First-principles data

DFT-PBEsol run on LiBiV4O12 (P-1, No. 2), P = 10 GPa (remark: doubtful) finished: electron band mass = 1.88 m0
DFT-PBEsol run on MgZn4S4Se (R3m), +4.5% uniaxial strain along [0001] (remark: doubtful: the cell isn't fully relaxed) finished: electron band mass = 0.15 m0
DFT-PBEsol run on Al3PAs2 (Imm2, No. 44), uniaxial [010] strain of +1% finished: electron band mass = 0.32 m0
DFT-PBE run on strontium nitride fluoride (R-3m, No. 166) finished: electron band mass = 0.33 m0